Task: estimate the PBEsol on r2SCAN+rVV10 geometries result for an unsupported 2-cation-layer HfO₂ (001) slab cleaved from the tetragonal P42/nmc phase (indexing cell 3.6 Å × 3.6 Å × 5.2 Å, H₂O uptake of 2 per 25 Å² per side) (remark: not checked against measurements).
Answer: energy of the uncleaved crystal above the bulk monoclinic phase (space group P21/c) 134.8 meV per cation

Q: What does HSE06 on r2SCAN+rVV10 geometries give for a freestanding ZrO₂ membrane with (001) faces and 8 cation layers, derived from the polar oIII polymorph (Pca2_1) (polar axis ∥ c, 2 (O → 2 F)/27 Å² on each face, +/− faces defined by as-cut P) (remark: not checked against measurements)?
A: The energy of the uncleaved crystal above the bulk monoclinic phase (space group P21/c) is 62.7 meV per cation.

Task: estimate the r2SCAN+rVV10 result for an unsupported 8-cation-layer Hf₀.₅Zr₀.₅O₂ (110) slab cleaved from the tetragonal P42/nmc phase (indexed with a = 3.6 Å, b = 3.6 Å, c = 5.2 Å, alternating Hf/Zr layers, no adsorbates) (remark: not checked against measurements).
Answer: energy of the uncleaved crystal above the bulk monoclinic phase (space group P21/c) 94.9 meV per cation